DFT results

DFT (LDA) gives Y2Ir2Cu in Immm (-4.5% uniaxial strain along [010]) a density of electronic states g(E) within roughly 0.2 eV on either side of the Fermi level of 0.695 states/eV per atom.

optB88-vdW+SOC gives rhombohedral BaLa$_2$Ru in R3m, no. 160 a density of electronic states g(E) within roughly 0.2 eV on either side of the Fermi level of 0.734 states/eV per atom.

LAK predicts that tetragonal NiRh$_4$Al$_5$ in P4/m, no. 83 (remark: doubtful: it includes the strain energy of another functional's geometry) has an enthalpy of formation of -1.00 eV/atom.

DFT-PBEsol gives PtSeTe in P-3m1 a density of electronic states g(E) within roughly 0.2 eV on either side of the Fermi level of 0.426 states/eV per atom.

DFT-PBEsol predicts that orthorhombic La$_3$Y$_3$In$_3$Mg$_2$Al in Imm2, no. 44 has a Debye temperature from elastic constants of 250.7 K.

DFT-PBEsol predicts that tetragonal AgMg$_2$BO$_4$ in I$\bar{4}$2m, no. 121 (remark: without LO-TO splitting) has a highest optical phonon frequency at Γ of 860 cm^-1.

DFT-PBEsol predicts that monoclinic AgAsO$_3$ in C2/m, no. 12 (remark: without LO-TO splitting) has a highest optical phonon frequency at Γ of 709 cm^-1.

DFT (r2SCAN) predicts that orthorhombic YNiAg in Cmcm, no. 63 (in the unit cell of YPtAg) has a calculated bandgap of 0.00 eV.

hybrid DFT (HSE06) predicts that tetragonal PtPd$_5$As in P4/mmm, no. 123 (remark: doubtful: it includes the strain energy of another functional's geometry) has an enthalpy of formation of -0.33 eV/atom.

PET-OMAD-S (machine-learned potential) predicts that monoclinic IrSnTe$_4$ in C2/m, no. 12 (uniaxial strain ∥ [001]: +4.5%, transverse dimensions constant) (remark: without LO-TO splitting) has a highest optical phonon frequency at Γ of 159 cm^-1.

DFT-PBEsol predicts that orthorhombic HfPb in Cmcm, no. 63 has a min. optical phonon freq. at Γ (imag. as negative) of 15.75 cm^-1.

hybrid DFT (HSE06) predicts that tetragonal K$_2$NaInF$_6$ in I4/m, no. 87 (remark: without LO-TO splitting) has a highest optical phonon frequency at Γ of 507 cm^-1.

DFT (LDA) predicts that tetragonal ZrAuGa$_2$ in P4/mmm, no. 123 has a min. optical phonon freq. at Γ (imag. as negative) of 66.97 cm^-1.

DFT (r2SCAN) gives cubic BaMgIn$_2$ in Fm$\bar{3}$m, no. 225 a mean atomic volume of 29.9 Å³/atom.

PET-MAD-S 1.6 (machine-learned potential) predicts that orthorhombic Ti$_3$MoSi$_2$ in Fmm2, no. 42 has a transverse elastic wave velocity in the polycrystal of 4.188 km s⁻¹ and a Debye temperature from elastic constants of 559.1 K.

PET-OMAD-S (machine-learned potential) predicts that NiAs-type IrSb has a mean atomic volume of 19.3 Å³/atom.